## amorphous InGaZnO$_4$ (a-InGaZnO$_4$), O atom (bonded to 1 In, 1 Ga and 2 Zn; 2.91 Å from the defect) at an O vacancy (charge 0; the missing O was bonded to 2 In, 1 Ga and 1 Zn; nearest metals In at 2.0 Å, In at 2.1 Å, Ga at 2.4 Å, Zn at 2.4 Å and In at 3.2 Å)
HSE06 on r²SCAN geometries results
remark: such values missed their lab check; a learned potential made the glass; the sign means little, as η is near 1
quadrupole coupling C_Q of ¹⁷O: -1.54 MHz

## non-crystalline In–Ga–Zn oxide with [In]:[Ga]:[Zn] = 2:1:1, O atom (bonded to 3 In and 1 Zn; 2.84 Å from the defect) at an O vacancy (charge 0; the missing O was bonded to 4 In; nearest metals In at 1.7 Å, In at 1.9 Å, In at 2.4 Å, In at 2.7 Å and In at 3.6 Å)
HSE06 on r²SCAN geometries results
remark: such values missed their lab check; a learned potential made the glass
quadrupole coupling C_Q of ¹⁷O: 3.09 MHz

## amorphous Ga2O3, O atom (bonded to 3 Ga at 1.87 to 1.97 Å) (the 2nd highest in coupling of 3 such), defect-free, quenched sample 2
LAK on r²SCAN geometries results
remark: such values missed their lab check; a learned potential made the glass
quadrupole coupling C_Q of ¹⁷O: 5.62 MHz

## amorphous Ga-Zn oxide (Ga:Zn = 1:1), O atom (bonded to 1 Ga and 2 Zn at 1.80 to 1.96 Å), defect-free, quenched sample 2
LAK on r²SCAN geometries results
remark: such values missed their lab check; a learned potential made the glass; the sign means little, as η is near 1
quadrupole coupling C_Q of ¹⁷O: -4.16 MHz

## amorphous In-Ga-Zn oxide (In:Ga:Zn = 10:1:1), O atom (bonded to 4 In at 2.15 to 2.63 Å), defect-free, quenched sample 2
r²SCAN with semicore states results
remark: such values missed their lab check; a learned potential made the glass
quadrupole coupling C_Q of ¹⁷O: 0.79 MHz

## In-Zn-O in the amorphous phase (In:Zn at. ratio 1:3), O atom (bonded to 2 In and 2 Zn; 3.21 Å from the defect) at an O vacancy (charge 0; the missing O was bonded to 2 In and 2 Zn; nearest metals Zn at 1.6 Å, Zn at 1.8 Å, In at 1.9 Å, In at 2.8 Å and Zn at 2.9 Å)
r2SCAN meta-GGA results
remark: such values missed their lab check; a learned potential made the glass
quadrupole coupling C_Q of ¹⁷O: -2.33 MHz
field-gradient asymmetry η: 0.89

## amorphous In-Ga-Zn oxide (In:Ga:Zn = 1:1:2), O atom (bonded to 2 In and 2 Zn at 1.95 to 2.37 Å), defect-free, quenched sample 4
LAK on r²SCAN geometries results
remark: such values missed their lab check; a learned potential made the glass; the sign means little, as η is near 1
quadrupole coupling C_Q of ¹⁷O: -1.84 MHz

## amorphous Ga-Zn oxide (Ga:Zn = 5:1), O atom (bonded to 2 Ga and 1 Zn at 1.84 to 2.09 Å), defect-free, quenched sample 1
HSE06 on r²SCAN geometries results
remark: such values missed their lab check; a learned potential made the glass
quadrupole coupling C_Q of ¹⁷O: 5.83 MHz

## In-Ga-O in the amorphous phase (In:Ga at. ratio 1:2), O atom (bonded to 3 In; to 3 In and 1 Ga without the defect; 2.98 Å from the defect) at an O vacancy holding two H (charge +2; as one H on metal and a hydroxyl; the missing O was bonded to 1 In and 2 Ga; nearest metals Ga at 1.8 Å, In at 2.1 Å, Ga at 2.2 Å, In at 3.3 Å and Ga at 3.6 Å)
r2SCAN meta-GGA results
remark: such values missed their lab check; a learned potential made the glass; the structure isn't a minimum in HSE06
quadrupole coupling C_Q of ¹⁷O: -2.39 MHz
field-gradient asymmetry η: 0.47

## non-crystalline In–Ga–Zn oxide with [In]:[Ga]:[Zn] = 1:3:2, O atom (bonded to 3 Ga; 2.92 Å from the defect) at interstitial H (charge -1; as a hydroxyl; nearest metals Ga at 2.5 Å, Zn at 2.5 Å, Ga at 2.6 Å, In at 3.0 Å and Zn at 3.4 Å)
LAK on r²SCAN geometries results
remark: such values missed their lab check; a learned potential made the glass; metals trap two of the electrons, and in HSE06 such forms are almost never as stable as charge +1
quadrupole coupling C_Q of ¹⁷O: 5.04 MHz

## amorphous In$_2$O$_3$ (a-In$_2$O$_3$), O atom (bonded to 4 In; 3.81 Å from the defect) at interstitial H (charge -1; as H on metal; nearest metals In at 1.8 Å, In at 2.0 Å, In at 2.2 Å, In at 3.0 Å and In at 3.4 Å)
LAK on r²SCAN geometries results
remark: such values missed their lab check; a learned potential made the glass; usually not the lowest form at this charge; includes a lasting rearrangement of the glass
quadrupole coupling C_Q of ¹⁷O: -2.02 MHz

## non-crystalline In–Ga–Zn oxide with [In]:[Ga]:[Zn] = 4:2:3, O atom (bonded to 1 In, 1 Ga and 1 Zn at 1.82 to 2.09 Å), defect-free, quenched sample 4
r²SCAN with semicore states results
remark: such values missed their lab check; a learned potential made the glass
quadrupole coupling C_Q of ¹⁷O: 5.43 MHz

## amorphous In-Ga oxide (In:Ga = 1:1), O atom (bonded to 2 In and 1 Ga; 3.41 Å from the defect) at an O vacancy holding one H (charge -1; as H on metal; the missing O was bonded to 1 In and 2 Ga; nearest metals In at 1.5 Å, Ga at 1.7 Å, Ga at 2.7 Å, Ga at 3.5 Å and In at 3.7 Å)
LAK on r²SCAN geometries results
remark: such values missed their lab check; a learned potential made the glass; metals trap two of the electrons, and in HSE06 such forms are almost never as stable as charge +1
quadrupole coupling C_Q of ¹⁷O: 5.06 MHz

## amorphous In-Ga-Zn oxide (In:Ga:Zn = 3:1:1), O atom (bonded to 2 In, 1 Ga and 1 Zn; 2.90 Å from the defect) at an O vacancy (charge +2; the missing O was bonded to 2 In, 1 Ga and 1 Zn; nearest metals Zn at 2.1 Å, In at 2.4 Å, Ga at 2.5 Å, In at 2.7 Å and Zn at 3.3 Å)
r2SCAN meta-GGA results
remark: such values missed their lab check; a learned potential made the glass; includes a lasting rearrangement of the glass
quadrupole coupling C_Q of ¹⁷O: 3.37 MHz
field-gradient asymmetry η: 0.39

## amorphous In-Ga-Zn oxide (In:Ga:Zn = 2:3:1), O atom (bonded to 2 In, 1 Ga and 1 Zn; 3.99 Å from the defect) at interstitial H (charge -1; as H on metal; nearest metals Ga at 1.8 Å, In at 2.0 Å, Ga at 2.8 Å, Ga at 3.0 Å and Ga at 3.2 Å)
r2SCAN meta-GGA results
remark: such values missed their lab check; a learned potential made the glass; usually not the lowest form at this charge
quadrupole coupling C_Q of ¹⁷O: -3.44 MHz
field-gradient asymmetry η: 0.45

## non-crystalline In–Ga–Zn oxide with [In]:[Ga]:[Zn] = 1:1:4, O atom (bonded to 1 In and 3 Zn; 3.00 Å from the defect) at an O vacancy holding one H (charge +1; as H on metal; the missing O was bonded to 4 Zn; nearest metals Zn at 1.9 Å, Zn at 2.1 Å, Zn at 2.4 Å, Zn at 2.8 Å and Zn at 2.9 Å)
HSE06 on r²SCAN geometries results
remark: such values missed their lab check; a learned potential made the glass
quadrupole coupling C_Q of ¹⁷O: -3.29 MHz

## non-crystalline In–Ga–Zn oxide with [In]:[Ga]:[Zn] = 1:3:6, O atom (bonded to 1 Ga and 2 Zn; 2.81 Å from the defect) at interstitial H (charge -1; as H on metal; nearest metals Ga at 1.7 Å, Zn at 1.8 Å, Ga at 2.2 Å, Ga at 2.6 Å and In at 3.5 Å)
r2SCAN meta-GGA results
remark: such values missed their lab check; a learned potential made the glass; usually not the lowest form at this charge
quadrupole coupling C_Q of ¹⁷O: 4.31 MHz
field-gradient asymmetry η: 0.39

## non-crystalline In–Ga–Zn oxide with [In]:[Ga]:[Zn] = 3:1:2, O atom (neighbours Ga at 1.82 Å (which has 4 O), Zn at 1.93 Å (4 O), Zn at 1.97 Å (4 O); 3.84 Å from the defect) at an O vacancy holding one H (charge -1; as H on metal; the missing O was bonded to 2 In and 1 Ga; nearest metals Ga at 1.8 Å, In at 2.2 Å, In at 2.4 Å, Ga at 3.4 Å and Zn at 3.5 Å)
HSE06 on r²SCAN geometries results
remark: such values missed their lab check; a learned potential made the glass; it may ionize in a larger cell; metals trap two of the electrons, and in HSE06 such forms are almost never as stable as charge +1
quadrupole coupling C_Q of ¹⁷O: 5.27 MHz
field-gradient asymmetry η: 0.58

## amorphous In-Ga oxide (In:Ga = 3:1), O atom (bonded to 3 In; to 4 In without the defect; 1.92 Å from the defect) at interstitial H (charge -1; as a hydroxyl; nearest metals In at 2.6 Å, In at 2.6 Å, In at 2.6 Å, In at 2.8 Å and In at 3.1 Å)
LAK on r²SCAN geometries results
remark: such values missed their lab check; a learned potential made the glass; it may ionize in a larger cell; metals trap two of the electrons, and in HSE06 such forms are almost never as stable as charge +1; includes a lasting rearrangement of the glass; the sign means little, as η is near 1
quadrupole coupling C_Q of ¹⁷O: -3.12 MHz